When a Zn atom (bonded to 4 O; 3.64 Å from the defect) at interstitial H (charge -1; as H on metal; nearest metals Zn at 1.6 Å, Zn at 1.7 Å, Ga at 2.8 Å, Ga at 3.3 Å and Zn at 3.4 Å) in amorphous Ga-Zn oxide (Ga:Zn = 1:1) is calculated with DFT-r2SCAN (remark: not checked against measurements; a learned potential made the glass; usually not the lowest form at this charge; includes a lasting rearrangement of the glass; without the cell's charged background, about 0.2 eV higher per unit of positive charge; with the core hole its sign may differ), the initial-state Zn 1s binding-energy shift (relative to its element's mean in the defect-free film) is -0.15 eV and the initial-state Zn 1s binding-energy shift (relative to the same atom without the defect) is 0.17 eV.
When an In atom (with a share of the trapped electrons; neighbours O at 2.13, 2.13, 2.23 and 2.33 Å; nearest metal In at 2.85 Å; 3.5 Å from the defect) at interstitial H (charge -1; as a hydroxyl; nearest metals Zn at 2.5 Å, In at 2.6 Å, In at 2.9 Å, In at 2.9 Å and In at 3.0 Å) in amorphous In-Zn oxide (In:Zn = 5:1) is calculated with DFT-r2SCAN (remark: not checked against measurements; a learned potential made the glass; it may ionize in a larger cell; metals trap two of the electrons, and in HSE06 such forms are almost never as stable as charge +1; without the cell's charged background, about 0.2 eV higher per unit of positive charge; with the core hole its sign may differ), the initial-state In 1s binding-energy shift (relative to its element's mean in the defect-free film) is 0.45 eV and the initial-state In 1s binding-energy shift (relative to the same atom without the defect) is 0.20 eV.
We ran DFT-HSE06 on the C-N pair (C<sub>O</sub>–N<sub>O</sub>) in monoclinic zirconia (P2<sub>1</sub>/c, monoclinic) (charge 0, spin 1/2, on the O site with 4 Zr at a mean 2.21 Å and the O site with 3 Zr at a mean 2.09 Å, about C1 symmetry, nucleus: Zr with 5 O at 2.05 to 2.20 Å, 1 N at 2.11 Å and 1 C at 2.17 Å, 2.11 Å from the atom with the most spin) (remark: this charge is never the stable one; the sign means little, as η is near 1) and found that its quadrupole coupling eQVzz/h of ⁹¹Zr is -27.2 MHz and its field-gradient asymmetry η is 1.
When the reaction CH3N(C)CHCH(O)N(CH2)CH3* → CH3N(C)CHCH(O)N(CH)CH3* + H* on Co(0001) is calculated with RPBE//rev-vdW-DF2 (remark: not checked against measurements), the reaction energy (each species adsorbed separately) is -0.14 eV.
When the reaction Co(tmeda)Cl2* → Co(CH3N(CH2)CH2CH2N(CH3)CH3)Cl2* + H* on Si-terminated CoSi2(111) precovered with 2.7 N(CH3)2 per nm² (1.49 nm² cell, tmeda: tetramethylethylenediamine) is calculated with harmonic transition-state theory on r2SCAN+rVV10//rev-vdW-DF2 (remark: the same calculation in rev-vdW-DF2 missed its lab check on clean surfaces' barriers; a bond is so stretched that an adsorbate may be little more than its pieces; includes a transfer of charge that depends on the cell, and is probably overstated; may be too fast, as any rise to the separated fragments isn't counted; further bonds break past the saddle), the log10 of the forward rate constant in s⁻¹ (200 °C) is -6.8, the log10 of the forward rate constant in s⁻¹ (300 °C) is -3.4 and the log10 of the forward rate constant in s⁻¹ (400 °C) is -1.0.
When Li on Ga's site next to N on O's site in beta-Ga2O3 (C2/m) (charge +1, spin 1, on the Ga site with 4 O at a mean 1.84 Å and the O site with 3 Ga at a mean 1.91 Å, about C1 symmetry) is calculated with DD-PBE0 on HSE06 geometries, the net spin on all the Ga atoms is 0.07 electrons, the net spin on all the Li atoms is 0.01 electrons, the net spin on all the N atoms is 1.40 electrons and the net spin on all the O atoms is 0.52 electrons.
When cleavage of Hf-O in Hf(OH)<sub>3</sub>-OY(OH)<sub>2</sub>(H<sub>2</sub>O) (cluster model for doped/mixed HfO<sub>2</sub>) by HCl, in water (explicit solvation by 3 extra waters, 1 molar etchant in preassociated form, bond from metal to entering group formed first) is calculated with LC-ωPBE-D3(BJ)/SMD//B3LYP-D4 (remark: this method missed its lab check; includes the metal's uptake of water; the metal may hold too few waters; forms with a further bridge, which can be much lower, were left out), the Gibbs energy of the second transition state relative to the separated reactants (Hf-O breaks, 25 °C) is -97.5 kJ/mol and the Gibbs energy of the product complex relative to the separated reactants (25 °C) is -129.9 kJ/mol.
When a neutral Se atom on P's site in H-terminated InP(001)-(2×2) (1 H/dimer, cell area 1.39 nm²) is calculated with rev-vdW-DF2//r2SCAN+rVV10 (remark: r2SCAN+rVV10 missed its lab check), the segregation energy from the ninth atomic layer to the third atomic layer (negative if favourable) is -0.24 eV, the segregation energy from the ninth atomic layer to the fifth atomic layer (negative if favourable) is -0.14 eV and the segregation energy from the ninth atomic layer to the seventh atomic layer (negative if favourable) is -0.08 eV.